Computed values

Cu2O (Pn-3m), Mg on Cu's site, charge +1, atom: Cu with 2 O at 1.86 Å and 1 Cu at 2.32 Å, 5.1 Å from the defect | HSE06 ΔSCF on r2SCAN geometries (remark: such values missed their lab check, which had only other elements) | core-level Cu 2p binding-energy shift (relative to the perfect crystal) 0.78 eV
alpha-quartz O2Si, O-site S neighboring the Cu interstitial, charge +1, atom: Cu with 3 O at 1.97 to 2.30 Å and 1 S at 2.13 Å, part of the defect | HSE06 ΔSCF on r2SCAN geometries (remark: such values missed their lab check, which had only other elements) | core-level Cu 2p binding-energy shift (relative to interstitial Cu at charge +1) -0.04 eV